Computed values

| Formula | Symmetry | Method | Electronic heat capacity coefficient γel (r2SCAN functional) [mJ/(mol K²)] |
|---|---|---|---|
| BaZnIn3 | I4mm | r2SCAN with the coupling to phonons | 5.94 |
| SrPtIn3 | I4mm, #107 | r2SCAN with the coupling to phonons | 7.72 |